Calculated properties

When P solute atom at the [001] symmetric tilt Σ5 (210) grain boundary in face-centred cubic Cu (solute on the Cu site 1.7 Å away from the interface plane, boundary area of 0.86 nm² per solute atom) is calculated with DFT-r2SCAN (remark: this method missed its lab check), the segregation energy from a substitutional site in bulk Cu (negative if bound) is -0.16 eV.

When Ti at the coincidence interface between Cu(111) and Ti-terminated TiN(111) (substitutional at the most loosely packed Cu site, 0.66 nm² per solute, 4:3 supercell matching, rotation 30°, in-plane strain in TiN of -2.4% and -2.4%) is calculated with DFT-r2SCAN (remark: not checked against measurements; an idealized interface, with no sites tried inside the TiN), the segregation energy from a substitutional site in bulk Cu (negative if bound) is -0.25 eV.